Computed values

## double perovskite MgLa₂TiO₆
PBEsol results
minimum first-shell distance around La: 2.381 Å
distance from lanthanum to the furthest atom in its first coordination sphere: 2.777 Å

## La₂YLuO₆ (Pm)
PBE results
minimum first-shell distance around La: 2.337 Å
distance from lanthanum to the furthest atom in its first coordination sphere: 2.735 Å

## La₃Al₃N₂O₆ (Cm)
PBEsol results
minimum first-shell distance around La: 2.299 Å
distance from lanthanum to the furthest atom in its first coordination sphere: 2.670 Å

## LaYC2I2 (Cm)
PBE+D3(BJ) results
minimum first-shell distance around La: 2.490 Å
distance from lanthanum to the furthest atom in its first coordination sphere: 2.821 Å